First-principles data

LaAgO₂(112̄0) (P6₃/mmc), 3.8 Å thick layer
functional: GGA-PBE
mean distance to the nearest neighbour: 2.071 Å
distance between the film's outermost nuclei: 1.705 Å
shortest distance between two atoms: 2.016 Å

ZrC (zirconium carbide) (R3m), (112̄0) face, 8.2 Å thick layer
functional: GGA-PBE
mean distance to the nearest neighbour: 2.063 Å
distance between the film's outermost nuclei: 6.605 Å
shortest distance between two atoms: 1.481 Å